Relaxed structures from a DFT study of In on Ga's site next to Li on Ga's site in GaN (P63mc)

They can include metastable forms, forms that only their symmetry keeps from distorting, and reference structures, such as a clean host or a free molecule. Many lattices were held, and may come from another functional. Learned potentials proposed many of the starting structures, and made any amorphous part.

A supercell with the defect (76 Ga, 1 In, 1 Li and 78 N atoms, charge -2), relaxed in r2SCAN:
156
Lattice="11.1438 -2.7574 5.1846 -1.592 -8.2721 10.3692 6.3679 -5.5148 -10.3692" pbc="T T T"
N 7.959 -6.513 -8.446
Ga 6.394 -7.321 -7.791
N 6.359 -7.351 -5.826
N 9.545 -7.359 -5.824
N 12.707 -7.357 -5.827
N 4.752 -4.604 -5.787
Ga 6.373 -9.178 -5.199
Ga 9.55 -9.184 -5.192
Ga 4.778 -6.436 -5.178
Ga 7.955 -6.403 -5.203
Ga 11.121 -6.429 -5.192
N 6.377 -9.188 -3.25
N 9.555 -9.195 -3.235
N 12.73 -9.195 -3.23
N 15.907 -9.191 -3.232
N 7.956 -6.45 -3.219
N 4.773 -6.439 -3.222
N 11.13 -6.435 -3.232
N 3.176 -3.679 -3.227
N 6.351 -3.669 -3.224
Ga 4.782 -10.089 -2.61
Ga 7.96 -10.11 -2.595
Ga 11.141 -10.112 -2.59
Ga 14.331 -10.107 -2.592
Ga 6.371 -7.354 -2.591
Ga 9.541 -7.356 -2.593
Ga 12.721 -7.352 -2.594
Ga 15.921 -7.346 -2.557
Ga 4.777 -4.593 -2.596
Ga 7.957 -4.593 -2.633
N 6.514 -12.948 -0.702
N 7.96 -10.106 -0.652
N 4.782 -9.972 -0.689
N 7.964 -4.59 -0.657
N 3.212 -1.864 -0.653
N 11.144 -10.111 -0.636
N 14.323 -10.11 -0.638
N 9.554 -7.354 -0.636
N 12.729 -7.353 -0.638
N 3.17 -7.326 -0.638
N 6.378 -7.329 -0.637
N 4.78 -4.6 -0.639
N 11.148 -4.6 -0.645
Ga 8.006 -11.957 0.038
Ga 11.156 -11.952 0.012
Ga 14.33 -11.947 -0.005
Ga 3.181 -9.163 0.008
Ga 6.386 -9.163 0.006
Ga 9.546 -9.194 0.01
Ga 12.734 -9.189 0.004
Ga 4.778 -6.431 0.001
Ga 7.966 -6.42 -0.007
Ga 11.141 -6.436 0.001
Ga 14.324 -6.435 0.007
Ga 3.193 -3.68 0.008
Ga 6.374 -3.678 -0.01
Ga 1.623 -0.949 0.038
In 4.812 -11.97 0.07
N 8.032 -11.91 1.924
N 14.327 -11.943 1.943
N 6.373 -3.676 1.948
N 9.551 -3.686 1.931
N 9.555 -14.707 1.95
N 11.169 -11.951 1.961
N 3.176 -9.165 1.957
N 6.367 -9.186 1.956
N 9.557 -9.171 1.959
N 12.733 -9.187 1.956
N 1.585 -6.422 1.954
N 4.782 -6.435 1.955
N 7.961 -6.43 1.95
N 11.145 -6.428 1.952
N 3.2 -3.691 1.956
N 4.713 -11.914 2.124
Li 6.387 -12.876 2.633
Ga 9.521 -12.852 2.583
Ga 12.742 -12.869 2.597
Ga 7.954 -10.15 2.582
Ga 4.774 -10.117 2.627
Ga 11.134 -10.113 2.589
Ga 14.324 -10.107 2.595
Ga 6.372 -7.361 2.591
Ga 3.179 -7.342 2.589
Ga 9.553 -7.348 2.594
Ga 12.731 -7.349 2.599
Ga 1.589 -4.575 2.58
Ga 4.779 -4.596 2.59
Ga 7.96 -4.596 2.589
Ga 11.146 -4.588 2.589
Ga 3.153 -1.814 2.581
Ga 6.357 -1.833 2.588
N 14.211 -15.695 4.493
N 9.559 -12.866 4.549
N 1.595 -10.112 4.54
N 7.962 -10.104 4.549
N 11.143 -10.108 4.547
N 6.365 -7.358 4.547
N 3.182 -7.347 4.542
N 9.553 -7.35 4.548
N 12.731 -7.341 4.55
N 1.592 -4.59 4.535
N 4.774 -4.6 4.545
N 7.94 -4.618 4.542
N 11.138 -4.589 4.531
N 12.745 -12.87 4.552
N 4.771 -10.088 4.581
N 6.374 -12.87 4.653
Ga 12.706 -14.717 5.189
Ga 4.803 -11.965 5.15
Ga 7.934 -11.963 5.167
Ga 11.141 -11.953 5.182
Ga 3.183 -9.188 5.189
Ga 6.372 -9.199 5.191
Ga 9.545 -9.194 5.182
Ga 12.725 -9.178 5.186
Ga 1.594 -6.424 5.172
Ga 4.777 -6.436 5.181
Ga 7.953 -6.445 5.187
Ga 11.14 -6.418 5.194
Ga 6.361 -3.678 5.183
Ga 9.532 -3.701 5.186
N 12.706 -14.712 7.141
N 11.147 -11.947 7.138
N 3.179 -9.186 7.138
N 6.37 -9.19 7.148
N 9.55 -9.191 7.138
N 1.606 -6.426 7.115
N 4.78 -6.434 7.132
N 7.955 -6.436 7.14
N 11.125 -6.44 7.141
N 7.974 -11.938 7.153
Ga 9.55 -12.867 7.769
Ga 12.746 -12.872 7.767
Ga 1.594 -10.113 7.779
Ga 4.771 -10.114 7.773
Ga 7.963 -10.112 7.779
Ga 11.143 -10.108 7.771
Ga 0.031 -7.366 7.759
Ga 3.188 -7.35 7.777
Ga 6.367 -7.354 7.778
Ga 9.551 -7.353 7.776
N 4.783 -10.111 9.728
N 7.966 -10.104 9.736
N 11.144 -10.109 9.728
N 3.226 -7.359 9.715
N 6.378 -7.351 9.727
N 9.554 -7.355 9.733
Ga 7.961 -11.952 10.351
Ga 11.147 -11.955 10.355
Ga 3.187 -9.191 10.371
Ga 6.366 -9.188 10.364
Ga 9.555 -9.189 10.378
N 11.147 -11.959 12.3
N 6.362 -9.188 12.311
N 9.557 -9.194 12.338
Ga 7.943 -10.122 12.941
